Simulation summary

formula & system & functional & remark & specific resistance added to the clean boundary's [fΩ m²] & specific resistance [fΩ m²] & mean electron reflection probability [%] & Landauer conductance per area [×10¹⁵ S/m²] \\
\hline
Ti at the Σ7 (321) symmetric tilt boundary with a [-111] tilt axis in fcc copper & substituted for Cu, areal solute concentration 4.18 atoms/nm² & LAK + Landauer transport & the same calculation in r2SCAN missed its lab check on pure metals' clean boundaries; the solute changed the boundary's structure; may not be converged & 0.376 & 0.538 & 38.1 & 0.7068 \\